Q: What does LDA give for P42/nmc-phase Hf0.5Zr0.5O2 whose cation sites are 12.5% Ga and whose O sites are 3.12% vacant, the vacancies compensating the dopant (stress-free, Hf14Zr14Ga4O62 SQS supercell, one configuration) (remark: not checked against measurements; the tetragonal cell is distorted, and is tetragonal only on average)?
A: The mean optical permittivity is 5.21.

Q: What does HSE06 give for polar o-phase HfO2 with Si replacing 12.5% of the cations plane by plane, in adjacent cation planes normal to its a axis (Hf28Si4O64 periodic cell, no epitaxial constraint, relaxed lattice) (remark: not checked against measurements)?
A: The mean optical permittivity is 4.31.

Task: estimate the PBEsol result for Y,Nb-codoped polar orthorhombic Hf0.5Zr0.5O2 (Pca2₁) with 12.5% Y and 12.5% Nb on the cation sites (stress-free, Hf12Zr12Y4Nb4O64 SQS supercell, one configuration) (remark: not checked against measurements).
Answer: mean optical permittivity 5.45

Task: estimate the r2SCAN result for the polar Pca2₁ phase of HfO2 with 6.25 cat.% Fe and compensating vacancies on 1.56% of O sites (stress-free, Hf30Fe2O63 SQS supercell, one configuration) (remark: not checked against measurements).
Answer: mean optical permittivity 4.80

Q: What does r2SCAN+rVV10 give for tetragonal (P42/nmc) Hf0.5Zr0.5O2 with Gd on 12.5% of the cation sites and compensating vacancies on 3.12% of the O sites (clamped to the polar phase's (001) plane at -2% biaxial strain, in its own lowest orientation, one quasi-random Hf14Zr14Gd4O62 cell) (remark: not checked against measurements; the tetragonal cell is distorted, and is tetragonal only on average; nearer to cubic than to tetragonal)?
A: The mean optical permittivity is 4.82.

Task: estimate the r2SCAN result for P42/nmc-phase HfO2 whose cation sites are 6.25% Gd and whose O sites are 1.56% vacant, the vacancies compensating the dopant (epitaxially strained to the (001) plane of the polar phase at +2% biaxial strain, in its own lowest-energy orientation, single Hf30Gd2O63 SQS) (remark: not checked against measurements; the tetragonal cell is distorted, and is tetragonal only on average).
Answer: mean optical permittivity 4.52

Q: What does r2SCAN+rVV10 give for ZrO2 with the monoclinic P21/c structure and dual cation substitution by Sc (6.25%) and Nb (6.25%) (stress-free, Zr28Sc2Nb2O64 SQS supercell, one configuration) (remark: not checked against measurements)?
A: The mean optical permittivity is 4.97.

Q: What does PBEsol give for Mg,Nb-codoped polar orthorhombic ZrO2 (Pca2₁) with 3.12% Mg and 6.25% Nb on the cation sites (stress-free, Zr29Nb2MgO64 SQS supercell, one configuration) (remark: not checked against measurements)?
A: The mean optical permittivity is 5.58.

Task: estimate the HSE06 result for P21/c ZrO2 co-doped with 12.5% Y and 6.25% Ti on the cation sublattice, charge-compensated by vacancies on 3.12% of O sites (stress-free, Zr26Y4Ti2O62 SQS supercell, one configuration) (remark: not checked against measurements).
Answer: mean optical permittivity 4.39

Task: estimate the r2SCAN result for tetragonal (P42/nmc) ZrO2 with Te on 12.5% of the cation sites (stress-free, one quasi-random Zr28Te4O64 cell) (remark: not checked against measurements; the tetragonal cell is distorted, and is tetragonal only on average; the cell is held, and may deform if free).
Answer: mean optical permittivity 5.20

Task: estimate the LDA result for P21/c ZrO2 co-doped with 12.5% Gd and 6.25% Si on the cation sublattice, charge-compensated by vacancies on 3.12% of O sites (stress-free, Zr26Gd4Si2O62 SQS supercell, one configuration) (remark: not checked against measurements).
Answer: mean optical permittivity 5.00

Task: estimate the r2SCAN result for P21/c HfO2 with 9.38% of the cations replaced by Ce (stress-free, Hf29Ce3O64 SQS supercell, one configuration) (remark: not checked against measurements).
Answer: mean optical permittivity 4.74